- Σ3 (111)[1-10] symmetric tilt grain boundary of CsCl-structured RuAl with substitutional Al on Ru sites, number of solute atoms per unit GB area = 1.62 nm⁻²: PBEsol (remark: not checked against measurements) most-stable-site segregation energy, bulk RuAl same-site reference, negative when bound -0.51 eV